Calculations on the (100) surface of Fe2GeSi in P21 (13.7 Å film) with DFT-PBE yield a work function of 4.41 eV.

With DFT-PBE, we obtain for the (010) MnP-type platinum monogermanide surface (film thickness 3.7 Å) a work function of 4.89 eV.

Calculations on In3Ga3SbP5 in P31m with DFT-PBEsol yield a crystallographic density D_x of 4.801 g/cm³, a nearest-neighbor distance averaged over all atoms of 2.432 Å, an a-axis lattice constant of 7.034 Å, a unit-cell parameter c of 6.702 Å, a mean interatomic distance between antimony and its 4 nearest neighbouring atoms of 2.693 Å and a mean interatomic distance between phosphorus and its 4 nearest neighbouring atoms of 2.461 Å.

With DFT (r2SCAN), we obtain for a neutral vacancy on the nitrogen sublattice (VN) in AlBN2 in P-4m2 (64-atom simulation cell, -1.2% equibiaxial strain parallel to (001)) a cell spin magnetic moment of 1 μB and a maximum local spin moment of 0.152 μB.

With DFT-PBEsol, we obtain for a thin (100)-oriented layer of KMgBi (film thickness ~7 Å, plane indexed on the ordered lattice) an EA of 3.24 eV.

Calculations on a neutral Hf vacancy (site 3 of 3) in HfSiC2 in P3m1 (36-atom cell, from the pure elements) with DFT (LDA) (remark: doubtful: it includes the strain energy of another functional's geometry) yield a formation energy of 8.55 eV.

With DFT-PBEsol, we obtain for ordered Hf0.5Ti0.5Ge0.5Si1.5 in C2 an a-axis lattice constant of 4.933 Å, a b lattice parameter of 8.436 Å and a unit-cell parameter c of 5.029 Å.

With DFT-PBE, we obtain for neutral antisite germanium on the silicon sublattice (GeSi) (site 2 of 4) in ordered Ge0.5Si2Sn0.5C2 in P3m1 (30-atom supercell) a density of states N(E) averaged over approximately E_F ± 0.4 eV of 0.135 states/eV per atom.

Calculations on a sheet of BiAlS3 in P3m1 (2 layers) with HSEsol yield a theoretical direct gap E_g,dir of 1.468 eV.

With DFT-PBE, we obtain for the (010) surface of PdNiGe in Amm2 (16.6 Å film) a nearest-neighbor distance averaged over all atoms of 2.407 Å, a slab thickness between the outermost nuclei of 15.31 Å and a shortest interatomic distance of 2.323 Å.

Calculations on the (11-20) surface of MgCdZn2S4 in P3m1 (4.0 Å film) with PET-MAD-S 1.6 (machine-learned potential) yield a surface energy per unit area of 0.42 J m⁻².

With hybrid DFT (HSE06), we obtain for TiGeSi2N4O2 in P1 (remark: doubtful: it includes the strain energy of another functional's geometry) an E_mix (ref. GeSiN2O and TiSiN2O, both Cm) of 22.64 meV per atom.

With r²SCAN+rVV10, we obtain for the (11-20) Co3Si2 surface in P-6m2 (film thickness 7.5 Å) a density of states N(E) averaged over approximately E_F ± 0.2 eV of 0.657 states/eV per atom, a spin polarization near the Fermi level of -29.74 % and a maximum local spin moment of 1.237 μB.

Calculations on the (010) Fe3CoPdNi surface in Cm (film thickness 5.4 Å) with DFT (r2SCAN) yield a total magnetic moment per atom of 1.99 μ_B/atom.

Calculations on the (11-20) surface of GaAlO3 in R3c (4.9 Å film) with DFT-PBE yield an EA of 4.75 eV.

With DFT-PBEsol, we obtain for the (100) surface of GeSi2C2Sn in Imm2 (7.8 Å film) a density of states N(E) averaged over approximately E_F ± 0.2 eV of 0.162 states/eV per atom.